Simulation summary

With transition-state theory on rev-vdW-DF2//r2SCAN+rVV10, we obtain for (cyclopentadienyl)tris(dimethylamido)hafnium adsorbed on a full inhibitor layer of octylphosphonic acid (bound by OctPO3H2 + OH* → PC8H18O3* + H2O; 4.1 per nm²) on OH-terminated amorphous SiO2 (4.1 OH nm⁻²) (1.45 nm² cell) (remark: not checked against measurements; one patch of a glass that a learned potential made; the slab has a lower form; with estimated vibrations) a base-10 logarithm of the rate constant for desorption of the intact molecule in s⁻¹ at 150 °C of 12.9.
With transition-state theory on r2SCAN+rVV10, we obtain for bis(ethylcyclopentadienyl)ruthenium adsorbed on a full inhibitor layer of ethanethiol (bound by EtSH → C2H5S* + ½ H2; 5.0 per nm²) on clean TiN(100) surface (1.78 nm² cell) (remark: not checked against measurements; with estimated vibrations) a base-10 logarithm of the rate constant for desorption of the intact molecule in s⁻¹ at 150 °C of 11.9.